Calculated properties

Within r2SCAN molecular dynamics, one impact of a neutral 25 eV Ar atom on Si(111):H (one H per top Si atom) after exchange of 7.8 H per nm² for F (normal incidence, aimed 0.1 Å from the highest Si atom, on a line passing 0.10 Å from an F 1.6 Å above the top and 0.10 Å from an Si at the top, slab at 0 K) (remark: one trajectory, not a mean) is found to have a kinetic energy of all atoms neither sputtered nor reflected at the end of the run (535 fs) of 2.06 eV, a potential energy change at the end of the simulation (535 fs) of 9.71 eV and a total energy absorbed by the damping that represents the bulk at the final time of 535 fs of 12.66 eV.